cubic Sc2O3 [Ia-3], Zr on Sc's site next to interstitial H, charge 0, on the Sc site with 6 O at 2.08 to 2.16 Å, atom: O with 1 Zr at 2.07 Å and 3 Sc at 2.10 to 2.17 Å, 2.1 Å from the defect
functional: HSE06 ΔSCF on r2SCAN geometries
remark: such values missed their lab check
O 1s core-level shift relative to the perfect crystal: 0.34 eV

O vacancy with 2 added H atoms near the amorphous HfO$_{2}$/amorphous SiO$_{2}$ interface, distance from interface 1 into the amorphous HfO$_{2}$: 2.0 Å
functional: r²SCAN
remark: one site in one model; the defect moves or rebonds away from this site; a lower structure may be missing; the passivant doesn't stay bonded at the defect; an unsure charge correction; not checked against measurements
−ΔE for the capture of 2 free H atoms, E$_{F}$ at the VBM of a-HfO$_{2}$: 8.31 eV

4H-SiC [P63mc], La on C's site, 4H polytype, hexagonal (h) C site, charge +3, La relaxed off the site, no free-carrier scattering, 1e20 defects/cm³
functional: PBEsol (partly with r2SCAN force constants) + T-matrix and Boltzmann transport
remark: the same calculation in r2SCAN missed its lab check on dopants that give free carriers; the defect's scattering is probably a little low; from a small supercell, whose images affect the defect strongly
in-plane (⊥ c) lattice thermal conductivity at 300 K: 94.3 W/mK
κ$_{ph}$(300 K) along c: 85.0 W/mK

TiSi$_{2}$ (titanium disilicide) [Cmcm, No. 63], C49 structure, axes a < c < b, shear on (010) along [001], all other stresses relaxed
functional: GGA-PBEsol
true (Cauchy) shear stress when sheared by 18.5%: 16.8 GPa
true (Cauchy) shear stress when sheared by 21%: 16.3 GPa

α-cristobalite SiO$_{2}$(101) surface with 4.9 single silanol groups per nm², surface O atom (bonded to H and Si, and to Fe of the adsorbate; level with the adsorbate-free surface's top heavy atom) beside the adsorbed product of the step O-Fe(C5H5)* + O3 → O-Fe(C5H5O3)* (earlier: FeCp2 binds at O-H and loses Cp as CpH), coverage 0.61 × 10¹⁴ cm⁻²
functional: PBEsol ΔSCF on r2SCAN+rVV10 geometries
remark: its lab check passed, but had no case like this; the product may have lower forms; less sure, as electrons probably drifted into a level that the hole pulls down
binding energy E$_{b}$ of the oxygen 1s level with respect to the vacuum level of the surface without adsorbates (calibrated to one measured line): 539.26 eV
XPS chemical shift of O 1s from the substrate component: 1.32 eV

CoSi [P213], Cl trapped at a vacancy of Co, Cl next to 5 Si and 2 Co
functional: r²SCAN
smallest ħω of the three localized Cl modes in a rigid host lattice: 25 meV
Cl vibrational energy ħω (middle of three modes, frozen host lattice): 31 meV
highest vibrational mode energy ħω of Cl (host atoms fixed): 40 meV

gaseous NFBr2, name: dibromofluoroamine
functional: G0W0@ωB97X-D3(BJ)//ωB97X-D3(BJ)
remark: not checked against measurements
binding energy of occupied level 10, counted from the highest, with levels of like energy grouped: 23.0 eV
binding energy of occupied level 11, counted from the highest, with levels of like energy grouped: 25.5 eV
binding energy of occupied level 12, counted from the highest, with levels of like energy grouped: 28.5 eV
binding energy of occupied level 13, counted from the highest, with levels of like energy grouped: 39.0 eV

inverse spinel dizinc stannate [P4$_{1}$22, No. 91], palladium dopant on a zinc site, at the 4a Wyckoff position with 6 O nearest neighbours, average distance 2.13 Å
functional: HSE
remark: less sure for a partly filled d or f shell; the host's gap may be too narrow
trap level E$_{t}$ − E$_{v}$ (2+/+): 1.67 eV
trap depth E$_{c}$ − E$_{t}$ (2+/+): 1.64 eV
trap level E$_{t}$ − E$_{v}$ (+/0): 2.59 eV
trap depth E$_{c}$ − E$_{t}$ (+/0): 0.72 eV